Compound  System  Functional  Remark  Result
N on O's site in amorphous InGaZnO4  at an O site originally bonded to Ga at 1.83 Å, In at 2.11 Å, In at 2.18 Å, In at 2.27 Å  hybrid DFT (HSE06)  a learned potential made the glass; not checked against measurements, and a related check on crystals missed; a single hole may be bound too weakly; one site in one model  effective two-electron correlation energy (U_eff) -0.62 eV
free-standing (110) film of 10 cation layers cut from zinc blende (F-43m) AlN  orientation referred to a 4.4 Å × 4.4 Å × 4.4 Å cell, 2×2 periodic cell, after adsorption of 3 H2O per 54 Å² on each face  LDA on r2SCAN+rVV10 geometries  not checked against measurements  energy with respect to bulk wurtzite (P63mc) and gas-phase H2O at 0 K -51.9 meV per cation; energy of the crystal that it was cut from relative to the bulk wurtzite (P63mc) phase 45.3 meV per cation
gas-phase dissociative electron attachment e⁻ + AsH2(OSiMe3) → AsH(OSiMe3)⁻ + H  -  r2SCAN-D4//ωB97X-D3(BJ)  not checked against measurements  thermodynamic threshold (T = 0 K) 1.77 eV
adsorbed Al(CH3)Cl2 on Rh(211)  -  detailed balance with unit sticking on optB88-vdW//rev-vdW-DF2  the same calculation in rev-vdW-DF2 missed its lab check on binding energies; some starts fell apart, so it may be short-lived  log10 of the desorption rate constant in s⁻¹ at 200 °C -10.2; log10 of the desorption rate constant in s⁻¹ at 300 °C -5.4; log10 of the desorption rate constant in s⁻¹ at 400 °C -2.0